First-principles data

TlVO₃ [P2₁/m, monoclinic] was studied in r²SCAN+rVV10, where its volume per atom equals 16 A^3/atom.